First-principles data

r²SCAN+rVV10 predicts that a surface N atom (bonded to 2 Si, and to Ta of the adsorbate; 0.1 Å below the adsorbate-free surface's top heavy atom) beside reacted Ta(NMe2)5 (split into C8H23N4Ta (on N and Si), H (on N) and C2H6N (on Si)) on pristine β-Si3N4(0001) (adsorption density 0.67 nm⁻²) (remark: the surface is metastable, as it has a lower form; other products may be lower) has a shortest bond length N-Si of 1.68 Å, a longest bond length N-Si of 1.78 Å and a bond length N-Ta (to the adsorbate) of 2.55 Å.